We ran LDA on NaLi7O4 [P-43m] and found that its E_mix (ref. Na2O and Li2O, both Fm-3m) is 69.48 meV per atom.